Computed values

[r²SCAN] Ag_i in amorphous Zr₂Al₂O₇, charge +1, mean over cells' lowest sites (remark: this method missed its lab check; a learned potential made the glass): dNN of Ag = 2.25 Å
[r²SCAN] Al1 Rh1 (space group Pm-3m, cubic), vacancy-mediated migration of antimony, starting from Sb on Rh's site and a vacancy of Rh, whose lowest pair has Sb moved to Al's site: q_Bader(Sb) at the transition state = -1.00 e, local magnetic moment on Sb in the transition state = 0 μB, defect relaxation volume in the saddle-point configuration = 16.2 Å^3, shortest Sb-Al interatomic distance at the saddle point = 2.67 Å, shortest Sb-Rh interatomic distance at the saddle point = 2.80 Å
[r2SCAN on PBEsol geometries] amorphous Ta54Al36N10, melt-quenched (remark: a learned potential made the glass): approx. PDOS_Ta(EF)/ΣPDOS(EF) = 93 %, approx. PDOS_Al(EF)/ΣPDOS(EF) = 5 %, approx. PDOS_N(EF)/ΣPDOS(EF) = 2 %
[r2SCAN+rVV10] α-cristobalite SiO2(101) with 4.9 single silanols per nm², band of the bend of OH bonded to Si (mixed with the bend of OH bonded to Hf and Si; one mode per cell) at the reacting site after the step Hf-O-H* + Ti(OMe)4 → Hf-O-Ti(OMe)3* + MeOH (earlier: HfCl4 binds at O-H and loses Cl as HCl, then H2O replaces the grafted group's Cl with OH, releasing HCl (three times)), 1.6 nm² cell (remark: such values missed their lab check in r2SCAN+rVV10; the product may have lower forms): harmonic wavenumber = 1080 1/cm
[r²SCAN] o-HfO₂ (space group Pca2₁, orthorhombic), hydrogen–lanthanum complex (Hᵢ–La_Hf), charge 0, C1 symmetry, atom: the defect's H, with 1 O, 2 Hf and 1 La as neighbours: ωE (stiffest axis, all other atoms clamped) = 3483 1/cm, Einstein wavenumber along the intermediate principal axis (all other atoms fixed) = 927 1/cm, Einstein wavenumber along the softest principal axis (all other atoms fixed) = 660 1/cm
[HSE] 3C-SiC, substitutional platinum impurity at the silicon site (Pt_Si), net spin 1 μB at charge +1 and 2 μB at charge 0 (remark: the spin is unsure; such barriers missed their lab check, and real ones can be far lower): Marcus activation energy for electron capture by the defect in charge state +1 = 0.44 eV, activation barrier for capture of a hole at charge 0, Marcus model = 0.70 eV
[r2SCAN+rVV10 on rev-vdW-DF2 geometries] clean TiC(100) surface, ordered monolayer of the amine C8H19N (R-NH2 → RNH2*, R = octyl) (remark: this kind of calculation missed its lab check): grafting density giving the lowest per-molecule energy (of 3.57, 4.29 and 5.36) = 3.57 molecules/nm²
[HSE] monoclinic As₂Se₃, manganese interstitial (Mnᵢ), with the pure elements as reservoirs (remark: a lower state may be missing; a hybrid suits this metal reservoir poorly; not checked against measurements): defect formation energy at the valence band maximum (q = -3) = 5.46 eV
[DD-RSH-CAM] Te1 Zn1, iron interstitial (Feᵢ) (remark: a lower state may be missing; spin-orbit coupling matters here, and is left out; less sure for a partly filled d or f shell; the guest may have taken a host atom's site; this method missed its lab check): donor level (+/0) above Ev = 1.71 eV, donor level (+/0) below Ec = 1.09 eV
[r²SCAN] corundum (Al₂O₃), platinum interstitial (Ptᵢ), charge +4 (remark: such values missed their lab check; metastable, as the same atoms form a lower defect): average change in oxygen 1s binding energy from its perfect-crystal value for 6 atoms 2.0 Å from the defect center (initial-state approximation) = 3.57 eV, initial-state O 1s BE shift vs. pristine bulk (one atom, 3.3 Å from defect center) = 1.65 eV
[GGA-PBEsol] Rh(111) (clean), band of the up-and-down vibration of H bonded to three Rh (mixed with the in-plane vibration of H bonded to three Rh; one mode per cell) at the reacting site after the step SiH2Cl* → SiH2* + Cl* (earlier: SiH2Cl2 dissociates at its bond to Cl), 1.0 nm² cell (remark: such values missed their lab check in r2SCAN+rVV10; the product may have lower forms): harmonic wavenumber = 1357 1/cm
[HSE] O on B's site beside O on N's site in free-standing monolayer h-BN (remark: the same atoms are lower as another defect; depends on the cell's size; not checked against measurements): formation energy when neutral (from O2 gas, α-B and N2 gas) = 3.41 eV
[PBEsol on r2SCAN geometries] substitutional Li on the Zr site in amorphous Cu₅₀Zr₅₀, mean over sites (remark: not checked against measurements; a learned potential made the glass; only 1 site gave a value; sites were chosen for an easy hop of the host's atom): vacancy binding energy, Eb, with a neighbouring Zr vacancy (positive if attractive) = -0.09 eV, vacancy-mediated migration barrier into an adjacent Zr vacancy = 0.27 eV
[ωB97M-V//ωB97X-D3(BJ)] gaseous Ti(NMe2)3(SMe), name: tris(dimethylamido)(methanethiolato)titanium: E(cation//cation) − E(cation//neutral) = -0.58 eV
[r2SCAN on r2SCAN+rVV10 geometries] P-3m1 hexagonal La₂O₃ (0001) film, free-standing, 4 cation layers, indexed on a 3.9 × 3.9 × 6.1 Å cell, 2×2 cell, with 3 HF taken up on each face per 53 Å² cell (remark: not checked against measurements; the film left that phase as it relaxed, and what it became depends on the search; the phase may yet survive in DFT; sensitive to the arrangement of H): magnitude of the vacuum-level offset between the two faces = 0.00 eV
[r2SCAN ΔSCF] amorphous Ga2O3, Ga atom (with a share of the trapped electrons; neighbours O at 1.81, 1.85 and 2.02 Å; nearest metal Ga at 2.40 Å; 1.7 Å from the defect) at an O vacancy with one H 2.3 Å away (charge -1; as H on metal; the missing O was bonded to 3 Ga; the metals nearest to the vacant site are Ga at 1.0 Å, Ga at 1.7 Å, Ga at 3.0 Å, Ga at 3.5 Å and Ga at 3.6 Å) (remark: not checked against measurements; a learned potential made the glass; metals trap two of the electrons; includes a lasting rearrangement of the glass; without the cell's charged background, about 0.2 eV higher per unit of positive charge): ΔEB(Ga 2p) with respect to the pristine-film Ga average = -0.64 eV